Calculations on the first transition state in the aqueous cleavage of the In-O bond of In(OH)2(H2O)-OZn(OH)(H2O)2 (a cluster model of an oxide of In, Ga, Zn or Sn, such as IGZO or ITO) by HF (3 further explicit waters, etchant at 1 mol/L, a path on which the metal first binds the new group; at this point: In-F forms) with B3LYP-D4/C-PCM yield an angle θ between the incipient bond and the bond to the leaving group (LG) of 93 °.